Simulation summary

r2SCAN+rVV10 predicts that amorphous Al–Nb–O (19 at.% Al, 15 at.% Nb and 66 at.% O) (remark: a learned potential made the glass; this method failed its lab check; its conductivities tend to be low) has a thermal conductivity (Allen-Feldman, 100 K) of 0.438 W m-1 K-1, a thermal conductivity (Allen-Feldman, 150 K) of 0.639 W m-1 K-1, a thermal conductivity (Allen-Feldman, 200 K) of 0.788 W m-1 K-1, a thermal conductivity (Allen-Feldman, 250 K) of 0.898 W m-1 K-1, a thermal conductivity (Allen-Feldman, 400 K) of 1.09 W m-1 K-1 and a thermal conductivity (Allen-Feldman, 500 K) of 1.15 W m-1 K-1.

r2SCAN+rVV10 gives amorphous Zr–La–Hf–Nb–O (13 at.% Zr, 9.9 at.% La, 6.5 at.% Hf, 4.8 at.% Nb and 65.8 at.% O) (remark: a learned potential made the glass; this method failed its lab check; its conductivities tend to be low) a thermal conductivity (Allen-Feldman, 100 K) of 0.418 W m-1 K-1, a thermal conductivity (Allen-Feldman, 150 K) of 0.578 W m-1 K-1, a thermal conductivity (Allen-Feldman, 200 K) of 0.695 W m-1 K-1, a thermal conductivity (Allen-Feldman, 250 K) of 0.777 W m-1 K-1, a thermal conductivity (Allen-Feldman, 400 K) of 0.904 W m-1 K-1 and a thermal conductivity (Allen-Feldman, 500 K) of 0.943 W m-1 K-1.

r2SCAN+rVV10 gives amorphous BC (atomic ratio B:C = 28:72, 2.901 g/cc) (remark: a learned potential made the glass; this method failed its lab check; its conductivities tend to be low) a thermal conductivity (Allen-Feldman, 600 K) of 3.06 W m-1 K-1.

r2SCAN+rVV10 predicts that amorphous Hf–Y–Sr–O–N (28.5 at.% Hf, 4.3 at.% Y, 2.9 at.% Sr, 60.5 at.% O and 3.9 at.% N) (remark: a learned potential made the glass; this method failed its lab check; its conductivities tend to be low) has a thermal conductivity (Allen-Feldman, 600 K) of 0.901 W m-1 K-1.

r2SCAN+rVV10 predicts that amorphous Si–Ca–O–N (26.7 at.% Si, 15.7 at.% Ca, 34.6 at.% O and 23 at.% N) (remark: a learned potential made the glass; this method failed its lab check; its conductivities tend to be low) has a thermal conductivity (Allen-Feldman, 100 K) of 0.450 W m-1 K-1, a thermal conductivity (Allen-Feldman, 150 K) of 0.632 W m-1 K-1, a thermal conductivity (Allen-Feldman, 200 K) of 0.756 W m-1 K-1, a thermal conductivity (Allen-Feldman, 250 K) of 0.843 W m-1 K-1, a thermal conductivity (Allen-Feldman, 400 K) of 0.991 W m-1 K-1 and a thermal conductivity (Allen-Feldman, 500 K) of 1.04 W m-1 K-1.

r2SCAN+rVV10 predicts that amorphous B:H (68 at.% B and 32 at.% H, 1.469 g/cc) (remark: a learned potential made the glass; this method failed its lab check; its conductivities tend to be low) has a thermal conductivity (Allen-Feldman, 600 K) of 0.659 W m-1 K-1.

r2SCAN+rVV10 predicts that amorphous Hf–Si–Zr–O (15.3 at.% Hf, 12 at.% Si, 6 at.% Zr and 66.7 at.% O) (remark: a learned potential made the glass; this method failed its lab check; its conductivities tend to be low) has a thermal conductivity (Allen-Feldman, 600 K) of 0.819 W m-1 K-1.

r2SCAN+rVV10 gives amorphous GeSbTeSe (atomic ratio Ge:Sb:Te:Se = 42:24:11:23) (remark: a learned potential made the glass; this method failed its lab check; its conductivities tend to be low) a thermal conductivity (Allen-Feldman, 600 K) of 0.176 W m-1 K-1.

r2SCAN+rVV10 gives amorphous Ge5Te79Se16 (remark: a learned potential made the glass; this method failed its lab check; its conductivities tend to be low) a thermal conductivity (Allen-Feldman, 600 K) of 0.135 W m-1 K-1.

r2SCAN+rVV10 predicts that amorphous Ta–Ti–Si–Te–O (9.8 at.% Ta, 9.8 at.% Ti, 5.4 at.% Si, 6.7 at.% Te and 68.3 at.% O) (remark: a learned potential made the glass; this method failed its lab check; its conductivities tend to be low) has a thermal conductivity (Allen-Feldman, 100 K) of 0.338 W m-1 K-1, a thermal conductivity (Allen-Feldman, 150 K) of 0.461 W m-1 K-1, a thermal conductivity (Allen-Feldman, 200 K) of 0.549 W m-1 K-1, a thermal conductivity (Allen-Feldman, 250 K) of 0.615 W m-1 K-1, a thermal conductivity (Allen-Feldman, 400 K) of 0.729 W m-1 K-1 and a thermal conductivity (Allen-Feldman, 500 K) of 0.768 W m-1 K-1.

r2SCAN+rVV10 gives amorphous Zr–Hf–O (30.3 at.% Zr, 3 at.% Hf and 66.7 at.% O) (remark: a learned potential made the glass; this method failed its lab check; its conductivities tend to be low) a thermal conductivity (Allen-Feldman, 100 K) of 0.494 W m-1 K-1, a thermal conductivity (Allen-Feldman, 150 K) of 0.715 W m-1 K-1, a thermal conductivity (Allen-Feldman, 200 K) of 0.872 W m-1 K-1, a thermal conductivity (Allen-Feldman, 250 K) of 0.981 W m-1 K-1, a thermal conductivity (Allen-Feldman, 400 K) of 1.15 W m-1 K-1 and a thermal conductivity (Allen-Feldman, 500 K) of 1.20 W m-1 K-1.

r2SCAN+rVV10 predicts that amorphous Hf–Zr–Al–O (13.9 at.% Hf, 12.2 at.% Zr, 8.7 at.% Al and 65.2 at.% O) (remark: a learned potential made the glass; this method failed its lab check; its conductivities tend to be low) has a thermal conductivity (Allen-Feldman, 100 K) of 0.410 W m-1 K-1, a thermal conductivity (Allen-Feldman, 150 K) of 0.590 W m-1 K-1, a thermal conductivity (Allen-Feldman, 200 K) of 0.727 W m-1 K-1, a thermal conductivity (Allen-Feldman, 250 K) of 0.828 W m-1 K-1, a thermal conductivity (Allen-Feldman, 400 K) of 0.994 W m-1 K-1 and a thermal conductivity (Allen-Feldman, 500 K) of 1.05 W m-1 K-1.

r2SCAN+rVV10 predicts that amorphous Hf–Sc–O (22.1 at.% Hf, 13.5 at.% Sc and 64.4 at.% O) (remark: a learned potential made the glass; this method failed its lab check; its conductivities tend to be low) has a thermal conductivity (Allen-Feldman, 600 K) of 1.06 W m-1 K-1.

r2SCAN+rVV10 gives amorphous La50Nb50 oxide (remark: a learned potential made the glass; this method failed its lab check; its conductivities tend to be low) a thermal conductivity (Allen-Feldman, 100 K) of 0.386 W m-1 K-1, a thermal conductivity (Allen-Feldman, 150 K) of 0.507 W m-1 K-1, a thermal conductivity (Allen-Feldman, 200 K) of 0.593 W m-1 K-1, a thermal conductivity (Allen-Feldman, 250 K) of 0.653 W m-1 K-1, a thermal conductivity (Allen-Feldman, 400 K) of 0.751 W m-1 K-1 and a thermal conductivity (Allen-Feldman, 500 K) of 0.782 W m-1 K-1.

r2SCAN+rVV10 predicts that amorphous Al70Mg24Y6 oxide (remark: a learned potential made the glass; this method failed its lab check; its conductivities tend to be low) has a thermal conductivity (Allen-Feldman, 600 K) of 1.67 W m-1 K-1.

r2SCAN+rVV10 gives amorphous Si–Ca–O–N (24.9 at.% Si, 15.3 at.% Ca, 49 at.% O and 10.8 at.% N) (remark: a learned potential made the glass; this method failed its lab check; its conductivities tend to be low) a thermal conductivity (Allen-Feldman, 600 K) of 1.06 W m-1 K-1.